crystal, case, method, remark, result
Cu substituting for Si at the coincidence interface of tetragonal WSi2(110) with N-terminated TiN(111), "one solute atom per 0.71 nm², matched at 4:9 surface cells, rotated by 0.2°, TiN strained by 1.2% and 0.4%", r²SCAN, "not checked against measurements; an idealized interface, with no sites tried inside the TiN", energy change on moving the solute from a substitutional site in bulk WSi2 to the most stable segregation site -0.06 eV
Ru substitution for Si at the (114)[1-10] symmetric tilt GB in C11b-type WSi2, one solute atom per 0.82 nm², RPBE, not checked against measurements, energy change on moving the solute from a substitutional site in bulk WSi2 to the most stable segregation site -3.22 eV
Ti substituting for Si at the coincidence interface of tetragonal WSi2(110) with Si-terminated 3C-SiC(111), "substituting for Si 3.4 Å from the interface plane, one solute atom per 0.71 nm², matched at 4:9 surface cells, rotated by 0.2°, SiC strained by -1.7% and -2.5%", r²SCAN, "not checked against measurements; an idealized interface, with no sites tried inside the SiC", "bulk-to-segregation-site energy difference for the solute, substitutional in bulk WSi2 as reference (negative = exothermic segregation) -0.15 eV"